DFT results

hexagonal C₂InSbV₄ (space group No. 187), (112̄0) slab, 4.6-Å-thick slab; HSE (remark: doubtful: it includes the strain energy of another functional's geometry); E_surf 1.9 J m-2
tetragonal Ge₂InLa₂ (space group No. 127); PBEsol+SOC; density of states within about 0.4 eV of the Fermi energy 0.482 states/eV per atom
tetragonal B₂Hf₂Mn (space group No. 127), Cu substituting for Mn, sublattice concentration 1/6; r²SCAN; substitutional energy 0.2 eV
monoclinic ClH₂O₂Yb (space group No. 11), (010) slab, 7.0-Å-thick slab; rev-vdW-DF2 (remark: 4f levels left out); EA 3.0 eV
monoclinic ordered Hf₂Zr₀.₅Ti₀.₅N (space group No. 12); r²SCAN; volume 17 A^3/atom
trigonal ordered Mg₀.₃₇₅Zn₀.₆₂₅S (space group No. 156), As substituting for S (site 5 of 8), sublattice concentration 1/24; mBEEF; net magnetic moment of the simulation cell (spin only) 1 Bohr magnetons; largest local magnetic moment (spin contribution) 0.344 Bohr magnetons
monoclinic AsBa₂CuO (space group No. 11); SOGGA11 (remark: doubtful); m_e* 0.80 m_e
trigonal Al₃Cu₂NiZr₃ (space group No. 157), Zn substituting for Cu, sublattice concentration 1/6; mBEEF (remark: doubtful: it includes the strain energy of another functional's geometry); substitutional energy -0.1 eV
tetragonal MoNiTi₄ (space group No. 123), neutral Ni monovacancy, simulation box of 24 atoms; GGA-PBEsol; density of states within about 0.4 eV of the Fermi energy 1.440 states/eV per atom
rhombohedral In₃Se₂ (space group No. 166), neutral interstitial Ar, supercell size: 35 atoms, chemical potential limit: In-rich; r2SCAN+D3(BJ)-ATM (remark: doubtful: it includes the strain energy of another functional's geometry); formation enthalpy 1.7 eV
monoclinic BiGeNaTe₃ (space group No. 8); GGA-PBEsol; a 7.478 angstrom; unit cell dimension b 4.308 angstrom; length of lattice vector c 11.13 angstrom; ρ 6.364 g/cm3; mean nearest-neighbour distance 3.050 angstrom; mean interatomic distance between bismuth and its 6 nearest neighbouring atoms 3.114 angstrom
hexagonal CrHf₆PbSn (space group No. 174); LDA (remark: doubtful: it includes the strain energy of another functional's geometry); energy relative to the composition-weighted average of Hf₆CrSn₂ and Hf₆CrPb₂ in their P6̄2m forms -0.243 meV atom⁻¹
γ-Ge3N4 (space group Fd-3m), Re substituting for Ge (6-fold site), 1 in 12; r2SCAN+rVV10 (remark: doubtful: it includes the strain energy of another functional's geometry); substitutional energy 1.6 eV
orthorhombic GeO₄Sr₂ (space group No. 70), Si substituting for Ge, sublattice concentration 1/4; r²SCAN; a 6.535 angstrom; unit cell dimension b 10.39 angstrom; length of lattice vector c 13.03 angstrom; ⟨d_NN⟩ (dopant site, 4-fold coordination) 1.648 angstrom; per-atom volume change ΔV/V_0 -1.438 %
monoclinic InPt₂Y (space group No. 11), (010) slab, 8.7-Å-thick slab; r2SCAN+SOC; work function φ 4.1 eV
tetragonal PdPt₆Sn (space group No. 123), neutral Pd monovacancy, simulation box of 32 atoms; HSE; density of states within about 0.4 eV of the Fermi energy 0.727 states/eV per atom